First-principles data

compound	system	theory	remark	result
the first transition state in the aqueous cleavage of the Si-O bond of Si(SiH3)3-OH (a cluster model of silicon) by water	3 further explicit waters, in pure water, associative path; at this point: Si-O forms and H transfer	B3LYP-D4/C-PCM	-	internuclear distance of the scissile Si–O bond to the leaving group 1.795 Å; modulus of the imaginary frequency ω_i 540 cm-1; r(Si–O, forming) 1.822 Å; ∠(incoming group···central atom–leaving group) 87 degrees
sulfur-doped cubic BN (space group F-43m), 6.25% N-site substitution, 5.3×10²¹ cm⁻³	neutral dopants arranged periodically, fixed undoped r2SCAN cell, without spin-orbit interaction	TASK on r²SCAN geometries	not checked against measurements	mean height above the valence-band top of the S d level resonant with the conduction band 8.04 eV; onset of the S d band within the conduction band, measured from the valence band top 7.71 eV; upper edge of the sulfur d resonance in the conduction band with respect to the valence-band maximum 8.33 eV; occupancy of the S d level in the conduction band 0.0 %; projection of the conduction-band S d level onto the S atom 34 %
In-Ga-O in the amorphous phase (In:Ga at. ratio 2:1)	O atom (bonded to 3 In and 1 Ga at 2.00 to 2.22 Å), defect-free quenched configuration #5	HSE06 on r²SCAN geometries	such values missed their lab check; a learned potential made the glass	nuclear quadrupole coupling constant C_Q of ¹⁷O -2.13 MHz
H-decorated S_Si near the interface of a HfO2/SiO2 stack on Si0.75Ge0.25(001) strained to the Si lattice	interface 1 (upper (001) face of Si0.75Ge0.25 under SiO2), 2.5 Å into Si0.75Ge0.25	HSE	one site in one model; shallow levels aren't counted; includes a wider rearrangement of the stack	energetically favoured charge state with E_F at the top of the Si0.75Ge0.25 valence band 1 e; q (E_F at Si0.75Ge0.25 CBM) -1 e
rutile TiO2 with 1 Ti replaced by In and 1 O by Cl in a supercell of 16 formula units	energetically preferred among the configurations studied, no residual stress, space group No. 8 (Cm), a ≤ b (ideal rutile host axes), monodomain at 0 K with strain held fixed	r²SCAN+rVV10 with PBEsol's Born charges and ε∞	this method missed its lab check; the rutile cell can't hold a distortion that may lower it; a very soft mode makes the permittivity uncertain along one axis; the cell is polar, so this may be a frozen ferroelectric's response; undoped rutile TiO2 comes out much too soft	average static dielectric constant 187; static dielectric constant along a 88.5; static dielectric tensor component ε_bb 83.7; static permittivity parallel to the c axis 389
MgF2 (110) surface	reaction Mg* + 2 F* + 2 C2H6(g) → Mg vacancy + Mg(C2H5)2(g) + 2 HF(g) at a top Mg atom (originally bonded to 5 F), surface unit cell of 1.58 nm²	RPBE//r²SCAN+rVV10	r2SCAN+rVV10 missed its lab check on which materials etch	overall reaction energy, normalised to the number of atoms removed 8.76 eV
Mn substituting for Al at the coincidence interface of IrAl(110) with Ta-terminated WC-type TaN(0001)	interfacial solute density of one atom per 1.14 nm², 9:16 surface cells in coincidence at 5.9°, TaN side strained by -0.4% and -4.2%	r²SCAN	not checked against measurements; an idealized interface, with no sites tried inside the TaN	solute binding energy at the most stable site relative to a substitutional site in bulk IrAl, negative if bound 0.15 eV
the aqueous oxidation of the Si-Si bond of Si(OH)2-Si on an edge of a ten-atom cage cut from silicon and capped with H, as on a (100) face (a cluster model of silicon) by H2O2 with HCl	3 further explicit waters, etchant at 1 mol/L, its parts already together, an alternative to the lowest path found, multistep oxidation	r²SCAN-D4/SMD//B3LYP-D4	this method missed its lab check	Gibbs free energy of activation ΔG‡ at 25 °C for the greatest climb from the reactants or any previously reached minimum 57.0 kJ/mol